Simulation summary

SevenNet-0 (machine-learned potential) run on tetragonal RuFeAl2 in P4/mmm (remark: without LO-TO splitting) finished: highest zone-center phonon = 328 cm⁻¹
SevenNet-0 (machine-learned potential) run on AgSbZr2O6 in P4/mmm (remark: without LO-TO splitting) finished: highest zone-center phonon = 734 cm⁻¹